Calculated properties

When bromine trapped by the aluminum vacancy in IrAl (#221) (Br coordinated by 8 Ir and 6 Al) is calculated with DFT (r2SCAN) (remark: the real crystal is probably full of vacancies, unlike this ideal one), the minimum Br-Ir distance is 2.72 angstrom, the minimum Br-Al distance is 3.00 angstrom and the off-center displacement of Br from the vacancy at the nearest ideal Al site is 0.00 angstrom.